1. InLa, thin (110)-oriented layer, thickness ≈ 14 Å, Ag substituted for the outermost In: AM05 work function 2.33 eV
2. C1b MnNiSb(110) surface, 6.2 Å slab: DFT-LDA net magnetic moment μ 1.31 μB per atom
3. orthorhombic ordered Mg0.5Hg0.5S(100) surface (Pna21, #33), 7.1 Å slab: vdW-DF2 (remark: doubtful: it includes the strain energy of another functional's geometry) E_surf 0.49 J m⁻²
4. TiSn4S8Se2 (C2/m), sheet, 2 layers: DFT-LDA ionization energy 6.30 eV
5. rhombohedral Al6Ge4PtY2 (R-3m, #166), neutral platinum vacancy defect (Vac(Pt)), 52-atom supercell, referenced to the pure elements: DFT (PBEsol) E_f 4.48 eV
6. ZrTaAg (P4/nmm), (100) surface, 6.8 Å film: r2SCAN meta-GGA average nearest-neighbor distance ⟨dNN⟩ 2.819 angstrom, film thickness (nucleus to nucleus) 5.315 angstrom, shortest interatomic distance 2.766 angstrom
7. trigonal Cu2Ga2ScY(11-20) surface (P-3m1, #164), 6.4 Å slab: r2SCAN+D3(BJ)-ATM density of states within about 0.2 eV of the Fermi energy 0.811 states/eV per atom
8. monoclinic ordered Hf0.5Ti1.5Ni2GaBi (C2, #5): r2SCAN meta-GGA atomic volume 17.1 Å³/atom
9. tetragonal Co12MoNb2Ta (I4mm, #107), neutral niobium vacancy defect (Vac(Nb)) (site 1 of 2), 32-atom supercell, referenced to the pure elements: MACE-MPA-0 (machine-learned potential) E_f 3.45 eV
10. In4SiGeO2 (C2): r2SCAN meta-GGA mixing energy relative to In2GeO and In2SiO in the I-42d structure 0.691 meV per atom
11. tetragonal B4Fe4PdPt (P4/m, #83): DFT (PBEsol) atomic volume 9.4 Å³/atom
12. W5Si3-type Si3V5(101) surface, 10.4 Å slab: r2SCAN meta-GGA work function 4.32 eV
13. monoclinic Hf2Se8TaTi (C2/m, #12), antimony atom occupying a selenium lattice site (Sb(Se)) (next to 1 Hf and 2 Ta), on 1 of 24 sublattice sites: HISS density of states within about 0.4 eV of the Fermi energy 0.235 states/eV per atom
14. monoclinic As3GaIn5P3 (Cm, #8), neutral gallium-on-phosphorus antisite (Ga(P)) (site 1 of 3), 36 atoms per supercell: HSE06 hybrid DFT calculated largest gap near EF 0.546 eV, calculated E_LUMO − E_HOMO 0.000 eV
15. monoclinic Al3CeNiSi (Cm, #8): DFT (PBEsol) mixing energy relative to CeNiAl4 and CeNiSi4 in the Cmcm structure -20.74 meV per atom
16. monoclinic Au3Ca2Pd2(001) surface (C2/m, #12), 6.4 Å slab: r2SCAN+SOC (remark: doubtful: it includes the strain energy of another functional's geometry) E_surf 1.21 J m⁻²